Zr2PtSb4 in P21/m by r2SCAN+rVV10 => mean atomic volume 23 A^3/atom
PtSnS2 in C2/c by r2SCAN+rVV10 => mean atomic volume 21 A^3/atom
Li7O2 in P21/m by r2SCAN => mean atomic volume 13 A^3/atom
NiAlGe in P4/nmm, no spin by r2SCAN => mean atomic volume 15 A^3/atom
Fe5Ni2Be6 in R-3m by PBEsol => mean atomic volume 9 A^3/atom
CuBO3 in Pmma by r2SCAN+U+rVV10 => mean atomic volume 9 A^3/atom
CaB2C2 in I4/mcm by r2SCAN+rVV10 => mean atomic volume 10 A^3/atom
Ti7Ge in Pma2 by r2SCAN => mean atomic volume 17 A^3/atom
SrAuSnF7 in P2/m by r2SCAN => mean atomic volume 15 A^3/atom
Au2GaSi2 in P21/m by r2SCAN => mean atomic volume 19 A^3/atom
KNiAl2(PO4)3·2H2O in C2/c by r2SCAN+U => mean atomic volume 11 A^3/atom
Li3Mn4CuP4 in P4/nmm by r2SCAN => mean atomic volume 16 A^3/atom
CaRu2O5 in Pnma by r2SCAN => mean atomic volume 11 A^3/atom
Zr4Fe4Ge7 in I4/mmm by r2SCAN => mean atomic volume 16 A^3/atom
ZnCrTiSe3S in Pmm2 by r2SCAN+rVV10 => mean atomic volume 20 A^3/atom
BaSrMgWO6 in F-43m by r2SCAN => mean atomic volume 13 A^3/atom